- orthorhombic Cr₃Au₅ (No. 65): HISS (remark: not the ground state) magnetic moment 1.72 μB per atom
- monoclinic RbCrI₃ (No. 12), FM state: HLE16 magnetic moment 0.80 μB per atom